DFT results

Task: estimate the B3LYP-D4/C-PCM with no outer waters result for [NbO(C5H7O2)(OH)2(H2O)] in aqueous solution (distorted octahedral, singlet, ligand bound by 2 carbonyl O; ligand, in any protonation state: acetylacetonate).
Answer: shortest bond length from Nb to the ligand's carbonyl O 2.109 Å, longest bond length from Nb to the ligand's carbonyl O 2.114 Å, Nb–oxo bond length 1.735 Å, d(Nb–OH) 1.953 Å and Nb–O(H2O) bond length 2.462 Å